{"formula": "Sc3VO6", "sg": "#148", "xc": "DFT-r2SCAN", "maximum local spin moment [μB]": 1.628}
{"formula": "Zr2TiNi4Sb4", "sg": "I-42m", "case": "neutral Ti-on-Ni antisite, 33-atom cell", "xc": "DFT-r2SCAN", "remark": "doubtful", "total magnetic moment per cell [μB]": 0.225, "maximum local spin moment [μB]": 0.561}
{"formula": "W3ReS4Se4", "sg": "#25", "case": "Te_Se center (site 2 of 2), 1-in-8 replacement", "xc": "HSE06+D3(BJ)", "total magnetic moment per cell [μB]": 1.536, "maximum local spin moment [μB]": 0.686}
{"formula": "BaPt4B4", "sg": "#87", "xc": "DFT-r2SCAN", "lattice parameter a [Å]": 8.494, "unit cell dimension c [Å]": 3.540, "volumetric mass density [g/cc]": 12.49, "average nearest-neighbor distance [Å]": 2.240, "minimum atomic pair distance r_min [Å]": 2.109}
{"formula": "Ir8AgPtCu2", "sg": "Imm2", "xc": "GAM", "calculated band-gap energy [eV]": 0.00}
{"formula": "WMo4S4Se6", "sg": "#8", "xc": "rVV10", "formation enthalpy [eV atom⁻¹]": -0.72}
{"formula": "Hf2Ta2C3", "sg": "R3m", "case": "neutral Hf interstitial, 28-atom cell", "xc": "MVS", "remark": "doubtful: the average over energy may be far from the value at the Fermi level itself, and can even change the other way", "density of states within about 0.4 eV of the Fermi energy [states/eV per atom]": 0.370}
{"formula": "Ti3TaRu4", "sg": "#123", "xc": "DFT-r2SCAN", "density of states within about 0.2 eV of the Fermi energy [states/eV per atom]": 0.378}
{"formula": "(10-10)-oriented Na3Ba3PBi2 surface", "sg": "#189", "case": "14.5-Å-thick slab", "xc": "HISS", "ionisation energy [eV]": 3.21}
{"formula": "Ba5Bi2O2", "sg": "C2/m", "xc": "r²SCAN+D3(BJ)-ATM", "average electron effective mass [mₑ]": 0.77}
{"formula": "CaCr2HfO6", "sg": "#146", "case": "neutral Vac_Cr center (site 2 of 2), 40 atoms per supercell", "xc": "r²SCAN+rVV10", "total magnetic moment per cell [μB]": 0.000, "maximum local spin moment [μB]": 2.484}
{"formula": "(100)-oriented Pt4Cu5 surface", "sg": "#139", "case": "3.9-Å-thick slab", "xc": "DFT-r2SCAN", "calculated band-gap energy [eV]": 0.00}
{"formula": "HgZn5S3Se3", "sg": "#6", "case": "neutral S_Se center (site 3 of 3), 24 atoms per supercell", "xc": "DFT-PBEsol", "calculated widest band gap in the vicinity of the Fermi level [eV]": 1.000, "calculated gap between the highest occupied and lowest unoccupied levels [eV]": 1.000}
{"formula": "(010)-oriented wolframite-type magnesium molybdate surface", "sg": "#13", "case": "17.1-Å-thick slab", "xc": "DFT-PBEsol", "surface energy σ [J m-2]": 0.52}
{"formula": "Ni5Si", "case": "(010) surface slab, around 11 angstroms thick, outermost nickel swapped out for copper", "xc": "HSE12s", "calculated band-gap energy [eV]": 0.00}
{"formula": "(100)-oriented copper niobate surface", "sg": "#2", "case": "7.3-Å-thick slab", "xc": "MACE-MPA-0 (machine-learned potential)", "remark": "not the ground state", "surface energy σ [J m-2]": 0.58}
{"formula": "Sc5Ru", "sg": "#2", "xc": "DFT-r2SCAN", "θ_D from the mean sound velocity [K]": 352.6}
{"formula": "MgHf4N5", "case": "(001) film, about 9 Å thick ({100} on the underlying cubic axes)", "xc": "DFT-r2SCAN", "WF [eV]": 1.69}
{"formula": "(100)-oriented BaIrPtGa2 surface", "sg": "#129", "case": "10.9-Å-thick slab", "xc": "DFT-HSE06", "density of states within about 0.2 eV of the Fermi energy [states/eV per atom]": 0.364}
{"formula": "thallium cadmium chloride", "sg": "#74", "xc": "DFT-HSE06", "calculated widest band gap in the vicinity of the Fermi level [eV]": 3.446, "calculated gap between the highest occupied and lowest unoccupied levels [eV]": 3.446}
{"formula": "Ba2Cu2SO3", "sg": "#69", "xc": "HSE12s", "density of states within about 0.4 eV of the Fermi energy [states/eV per atom]": 0.215, "Voigt–Reuss–Hill shear modulus [GPa]": 42.53, "modulus of elasticity (Hill average) [GPa]": 109.5, "highest zone-center phonon frequency of the computed cell [cm-1]": 571.4, "Hill-averaged Poisson ratio": 0.288, "aggregate compressional wave velocity V_P [km/s]": 4.996}
{"formula": "KNaZnSe2", "case": "(001) surface slab, thickness t ≈ 8 Å (ordered-cell indices)", "xc": "DFT-PBEsol", "electron affinity [eV]": 2.71}
{"formula": "lutetium titanate", "sg": "#12", "case": "neutral Vac_Ti center, 33-atom supercell, elemental reference states", "xc": "SOGGA", "remark": "doubtful: it includes the strain energy of another functional's geometry", "defect formation enthalpy ΔH_f [eV]": 16.44}
{"formula": "MgMnZn6", "sg": "Amm2", "case": "(010) surface, 8.3 Å film", "xc": "DFT-PBEsol", "net magnetization [μ_B/atom]": 0.31}
{"formula": "Cs2CaH4", "sg": "I4/mmm", "case": "neutral H vacancy (1-fold site), 35-atom cell", "xc": "DFT-r2SCAN", "average outward movement of the atoms coordinating the defect site [Å]": 0.074, "displacement d_max of the most displaced host atom [Å]": 0.083}
{"formula": "RbAlS2", "sg": "#5", "case": "neutral S_i center, 32 atoms per supercell", "xc": "MS-B86bl", "calculated widest band gap in the vicinity of the Fermi level [eV]": 3.574, "calculated gap between the highest occupied and lowest unoccupied levels [eV]": 3.574}
{"formula": "CaLaPdAu", "case": "(110) surface slab, ~10 Å thick", "xc": "DFT-HSE06", "density of states within about 0.2 eV of the Fermi energy [states/eV per atom]": 0.650}
{"formula": "CsF2", "case": "(001) surface slab, ~11 Å thick", "xc": "DFT-r2SCAN", "remark": "doubtful: the average over energy may be far from the value at the Fermi level itself, and can even change the other way", "density of states within about 0.2 eV of the Fermi energy [states/eV per atom]": 0.923}
{"formula": "SrRh5P2", "sg": "Immm", "xc": "optB86b-vdW", "remark": "doubtful: it includes the strain energy of another functional's geometry", "formation enthalpy [eV atom⁻¹]": -0.68}
{"formula": "HfSiC2", "sg": "Pmc21", "case": "(010) surface, 12.4 Å film", "xc": "DFT (LDA)", "ionisation energy [eV]": 4.00}
{"formula": "Ti2In2N", "sg": "#166", "xc": "DFT (LDA)", "density of states within about 0.4 eV of the Fermi energy [states/eV per atom]": 0.549}
{"formula": "ordered InP0.25As0.75", "sg": "#6", "case": "S_P center, 1-in-4 replacement", "xc": "r²SCAN+rVV10", "remark": "doubtful: it includes the strain energy of another functional's geometry", "substitution energy E_sub [eV]": -0.17}